Simulation summary

Calculations on Be_{Zr} in tetragonal zirconia with DFT (r2SCAN) yield a net atomic charge of Be from Bader analysis, defect charge state +2 of 1.77 e. Calculations on gaseous NbCl4(C2H4) (name: tetrachloro(ethylene)niobium) with ωB97M-V//ωB97X-D3(BJ) (remark: not checked against measurements) yield a first adiabatic ionization energy of 7.79 eV. Calculations on AlCl3/Al3Ti(110) (Al termination, N(CH3)2 precoverage 3.6 nm⁻²) (1.4 nm² cell) with optB88-vdW//rev-vdW-DF2 (remark: the same calculation in rev-vdW-DF2 missed its lab check on clean surfaces) yield an E_ad (negative = bound) of -1.77 eV and an adsorption energy difference from the bare surface (positive if weaker) of 0.28 eV. With DFT-PBEsol, we obtain for interstitial B diffusion along the (113) twin boundary in C54-type TiSi2 (with a the shortest axis and c the longest) (remark: not checked against measurements) a migration barrier along [1-10] of 1.40 eV, an activation energy for in-plane migration normal to [1-10] of 1.69 eV, a lowest-direction migration energy relative to bulk of -0.35 eV and a migration barrier in the easiest direction minus the bulk's, plus the segregation energy of -1.21 eV.